Simulation summary

1. formation of 2 O* from surface-bound O₂ on the (111) facet of Ir with CH₂CHCH₂ already adsorbed at an areal density of 2.9 nm⁻², surface cell area 1.03 nm²: optB88-vdW//rev-vdW-DF2 (remark: the same calculation in rev-vdW-DF2 missed its lab check on clean surfaces' barriers) activation barrier relative to the adsorbed reactant 0.05 eV, Ea of the reverse step, with the products adsorbed apart as the reference 2.37 eV, ΔΔE_TS (covered − clean, each vs. gas phase) -0.29 eV
2. Cl-terminated Si(100)-(2×1), one Cl per surface dimer atom, reaction SiCl4 → SiCl3* + Cl* (opening one of the surface's Si-Si bonds), 1.18 nm² periodic slab, gas held at 10 Pa: transition-state theory on optB88-vdW//r2SCAN+rVV10 (remark: r2SCAN+rVV10 missed its lab check on sticking probabilities) Ea(from adsorbed state, 250 °C) in the Arrhenius rate law 3.55 eV, common logarithm of the forward reaction rate coefficient (per second, from the adsorbed state) at 250 °C -22.1, log10 kr (reverse reaction, kr in s⁻¹) at 250 °C -1.7, log10(forward TOF / s⁻¹) at 250 °C, without the back reaction -30.9